NaLi2GaI4 [I4/mmm] | HSE (remark: doubtful: it includes the strain energy of another functional's geometry) | formation energy referenced to the I4/mmm phases of Na3GaI4 and Li3GaI4: 16.74 meV per atom